First-principles data

crystal; space group; system; method; remark; result
Cs2AuMnBr6 (100) surface; I4/mmm; film 7.7 angstroms in thickness; r2SCAN+rVV10; -; largest spin moment on one atom 3.924 μB
BaZnAl2 (11-20) surface; R-3m; film 8.6 angstroms in thickness; r²SCAN; -; "mean distance to the nearest neighbour 2.823 Å; distance between the film's outermost nuclei 7.029 Å; shortest distance between two atoms 2.544 Å"
Y2Sc4AsS5; P1; -; vdW-DF2; doubtful: it includes the strain energy of another functional's geometry; energy of mixing from Sc6AsS5 and Y6AsS5 in the C2/m structure 15.07 meV/atom
Ba2CuZn; P63/mmc; (10-10) surface, 7.7 Å film; r²SCAN; -; surface energy 0.6 J/m2
Mo6Ag (010) surface; Fmmm; film 6.6 angstroms in thickness; r²SCAN; -; surface energy 2.6 J/m2
Y2HfGa2 (100) surface; P4/mbm; film 7.3 angstroms in thickness; r²SCAN; -; work function 3.0 eV
La6SbTe3S2 (010) surface; C2/m; film 13.0 angstroms in thickness; GGA-PBEsol; -; density of states within about 0.2 eV of the Fermi level 0.546 states/eV per atom
Li7AuN2; Cmmm; Si_N, 1 out of 12; HSE; -; calculated gap between filled and empty levels 0.000 eV
RaBiO2I (100) surface; Cmcm; film 6.2 angstroms in thickness; r²SCAN; -; electron affinity 3.5 eV
Ca2MgNi4Sb3; P-4m2; In substituting for Mg, 1 in 4; HSE; -; density of states within about 0.4 eV of the Fermi level 0.388 states/eV per atom
Ag2CdSnSSe3; Cm; Fe_Sn, 1 out of 4; r²SCAN; -; "calculated widest gap near the Fermi level 0.273 eV; calculated gap between filled and empty levels 0.000 eV"
Mg4PdAu2; R-3m; (0001) surface, 21.9 Å film; HSEsol; -; work function 3.5 eV
SrCaNiZn; R3m; (11-20) surface, 6.3 Å film; r2SCAN+rVV10; -; surface energy 0.9 J/m2
Cd2SSe; Pmmn; (100) surface, 7.8 Å film; r²SCAN; -; "mean distance to the nearest neighbour 2.574 Å; distance between the film's outermost nuclei 6.273 Å; shortest distance between two atoms 2.536 Å"
Mg3TiRh4; P4/mmm; -; HSE12; -; density of states within about 0.4 eV of the Fermi level 0.291 states/eV per atom
HfZrTi2N4; P4mm; -; r²SCAN; -; density of states within about 0.2 eV of the Fermi level 0.388 states/eV per atom